| Formula | Space group | Case | Method | Remark | Result |
|---|---|---|---|---|---|
| Pd3Au3Sn2 | P-6m2, hexagonal | - | optB86b-vdW | - | density of states within about 0.2 eV of the Fermi energy 0.487 states/eV per atom |
| Ru2CoAgAl4 | R-3m, rhombohedral | - | RPBE | - | density of states within about 0.2 eV of the Fermi energy 0.420 states/eV per atom |
| Cu2Si | P63/mmc, hexagonal | external pressure of 6 GPa | vdW-DF-cx | - | density of states within about 0.2 eV of the Fermi energy 0.271 states/eV per atom |
| TiPdGe | P-62m, hexagonal | (0001) biaxial strain, ε = -1.5% | PW91 | - | density of states within about 0.2 eV of the Fermi energy 0.556 states/eV per atom |
| Fe3Cu5 | Pmm2 | - | PW91 | - | density of states within about 0.2 eV of the Fermi energy 0.665 states/eV per atom; degree of spin polarisation around EF -49.95 %; maximum site-projected spin moment 2.626 μ_B |
| Ge2SbGaTe5 | P3m1, trigonal | (0001) biaxial strain, ε = +0.8% | DFT-PBE | - | density of states within about 0.2 eV of the Fermi energy 0.258 states/eV per atom |
| Sc3InB | Pm-3m | on the lattice of Sc3InN | DFT (LDA) | - | density of states within about 0.2 eV of the Fermi energy 0.939 states/eV per atom |
| MnVCS | P3m1, trigonal | (0001) biaxial strain, ε = +2.4% | DFT-PBEsol | - | density of states within about 0.2 eV of the Fermi energy 0.680 states/eV per atom; degree of spin polarisation around EF -12.03 %; maximum site-projected spin moment 2.147 μ_B; average in-plane stress (σxx + σyy)/2 (tensile > 0) 7.840 GPa |
| ZrWN2 | Imm2, orthorhombic | - | DFT-PBEsol | doubtful | density of states within about 0.2 eV of the Fermi energy 0.044 states/eV per atom |
| AuAg3 | Pmmn | +2.4% uniaxial strain along [010], other dimensions held | revPBE+D3(BJ) | - | density of states within about 0.2 eV of the Fermi energy 0.236 states/eV per atom |
| C54 TiSi2 | Fddd | +3% uniaxial strain along [001], other dimensions held | vdW-DF-C09 | - | density of states within about 0.2 eV of the Fermi energy 0.394 states/eV per atom |
| Ti3Ge | Pm-3n | - | DFT-PBEsol | - | density of states within about 0.2 eV of the Fermi energy 1.496 states/eV per atom |
| NbW3C2N2 | Pmm2 | - | DFT (LDA) | - | density of states within about 0.2 eV of the Fermi energy 0.209 states/eV per atom |
| RbTlTe2 | P63/mmc, hexagonal | cell parameters taken from RbBiTe2 | DFT-PBE | doubtful | density of states within about 0.2 eV of the Fermi energy 0.244 states/eV per atom |
| TiCu | P-6m2 | - | DFT-PBE | - | density of states within about 0.2 eV of the Fermi energy 1.069 states/eV per atom; mean magnitude of the group velocity on the Fermi surface 2.931 10⁵ m/s |
| TaVN2 | P4/mmm | - | DFT-r2SCAN | - | density of states within about 0.2 eV of the Fermi energy 0.502 states/eV per atom; degree of spin polarisation around EF 41.94 %; maximum site-projected spin moment 1.961 μ_B |